Calculated properties

RPBE run on the Si vacancy on Si-terminated C40 TaSi2(10-12), ideal cut, lowest-energy termination (remark: not checked against measurements; uses lower magnetic states in which it wasn't relaxed; this ideal face wouldn't be stable in equilibrium) finished: effective formation energy (against the bulk, stoichiometric crystal at 300 °C) = 0.75 eV
PBEsol + non-self-consistent spin-orbit coupling on rescaled r²SCAN geometries run on TaP (space group I4_1md, No. 109), freestanding 0.65-nm-thick (112)-oriented thin film, asymmetric slab of 6 atomic layers, Ta-terminated top surface, T = 300 K, transport along [11-1] (remark: not checked against measurements; functionals differ widely on its moments) finished: ballistic conductance per width (Fermi level shifted by -0.2 eV) = 2.65 G₀/nm, ballistic conductance per width (Fermi level shifted by -0.1 eV) = 2.95 G₀/nm, ballistic conductance per width (Fermi level shifted by +0.1 eV) = 2.49 G₀/nm, ballistic conductance per width (Fermi level shifted by +0.2 eV) = 2.56 G₀/nm
rev-vdW-DF2//r²SCAN+rVV10 run on amorphous WO3 with 4.1 OH per nm² (a model of tungsten's native oxide), MoCl5 adsorbed on a full inhibitor layer of butylphosphonic acid (bound by BuPO3H2 + OH* → PC4H10O3* + H2O; 1.4 per nm²), 1.46 nm² cell (remark: not checked against measurements; one patch of a glass that a learned potential made) finished: molecular adsorption energy (negative if bound) = -0.72 eV
ωB97M-V/C-PCM//B3LYP-D4 run on Si–Si bond cleavage by water in the presence of aqueous F⁻ in the Si model cluster SiH(SiH3)2-SiH3, microsolvated by 3 extra waters, 1 mol/L etchant, associative route (remark: this method missed its lab check) finished: Gibbs energy of the reactant complex relative to the separated reactants (25 °C) = 38.1 kJ/mol, Gibbs energy of the first transition state relative to the separated reactants (Si-O forms and 2 H transfers, 25 °C) = 99.4 kJ/mol, Gibbs energy of the first intermediate relative to the separated reactants (adduct, 25 °C) = 86.1 kJ/mol, Gibbs energy of the second transition state relative to the separated reactants (Si-Si breaks, 25 °C) = 120.4 kJ/mol, Gibbs energy of the second intermediate relative to the separated reactants (with the bond broken and a new group on the center, 25 °C) = 105.6 kJ/mol, Gibbs energy of the third transition state relative to the separated reactants (3 H transfers, 25 °C) = 106.1 kJ/mol
rev-vdW-DF2 run on reaction Si(CH3)3(N(C(CH3)(NCH3))(CH3))* → Me-amd* + Si(CH3)3* on Cu(111), Me-amd: N,N'-dimethylacetamidinate (remark: not checked against measurements) finished: reaction energy (each species adsorbed separately) = -0.01 eV
r²SCAN on HSE06 geometries run on diamond cubic Si (space group Fd-3m), C on Si's site next to Zn on Si's site, charge -1, spin 1/2, about Cs symmetry, nucleus: Si with 4 Si at 2.36 to 2.38 Å, 2.37 Å from the atom with the most spin, mean of 2 alike finished: net spin on the atom (in its Voronoi cell) = 0.045 electrons
DFT-LDA run on layered Ruddlesden-Popper perovskite Ca2SnO4, stress-free, space group Pbca, the ideal Ruddlesden-Popper cell's axes a ≤ b (remark: not checked against measurements) finished: mean bond angle at the anions that join octahedra = 145.5 degrees, largest deviation of a cell angle from 90° = 2.0 degrees
scalar-relativistic r²SCAN run on nickel–ruthenium neutral-atom pair in isolation, most stable electronic state found finished: highest occupied orbital energy (0.7 Å apart) = -4.51 eV, highest occupied orbital energy (0.8 Å apart) = -4.56 eV, highest occupied orbital energy (0.9 Å apart) = -4.62 eV, highest occupied orbital energy (1 Å apart) = -4.58 eV, highest occupied orbital energy (1.1 Å apart) = -4.47 eV, highest occupied orbital energy (1.2 Å apart) = -4.32 eV
rev-vdW-DF2 run on adsorbed MoO(OH)Cl2 on silicon-terminated MoSi2(10-11) (hexagonal polymorph) (remark: some starts fell apart, so it may be short-lived) finished: shortest bond from adsorbate Mo to surface Si = 2.45 Å, shortest bond from adsorbate Mo to surface Mo = 2.86 Å, shortest bond from adsorbate Cl to surface Si = 2.51 Å, shortest bond from adsorbate O to surface Si = 1.73 Å, shortest bond from adsorbate O to surface Mo = 2.15 Å, longest Mo-Cl bond length within the adsorbate = 2.45 Å
PBEsol ΔSCF on r²SCAN geometries run on ordered Hf0.5Zr0.5O2 (space group Pc, No. 7), nearest-neighbor C_O–V_O pair, polar orthorhombic phase, Hf and Zr in alternate (001) planes, charge +2, on the O site with 2 Hf at 2.04 to 2.14 Å and 1 Zr at 2.17 Å and the O site with 2 Zr at 2.03 to 2.16 Å and 1 Hf at 2.13 Å, atom: Hf with 5 O at 2.07 to 2.14 Å and 1 C at 2.17 Å, 2.2 Å from the defect (remark: such values missed their lab check, which had only other elements; the frozen core may make Hf's shifts 10 to 20% too large) finished: core-level Hf 4f binding-energy shift (relative to the perfect crystal) = -0.35 eV
r²SCAN+rVV10 run on methylated amorphous SiO2 (a model of SiOCH), with 2.8 Si-CH3 and 1.4 OH per nm², reaction C3H9Si* + H2 → C3H10Si + H* at a full inhibitor layer of (diethylamino)trimethylsilane (bound by SiMe3(NEt2) + H* → SiC3H9* + C4H11N; 0.7 per nm²), 1.45 nm² cell (remark: one patch of a glass that a learned potential made; the slab may have a lower form) finished: Bader charge of the reacting O atom at the transition state = -1.56 e, Bader charge of the reacting Si atom at the transition state = 2.95 e
ωB97M-V//ωB97X-D3(BJ) run on gas-phase dissociation Hdmae → dmae + H, parent molecule: 2-dimethylaminoethanol, dmae: 2-dimethylaminoethoxyl radical (remark: not checked against measurements) finished: bond dissociation energy at 0 K = 4.41 eV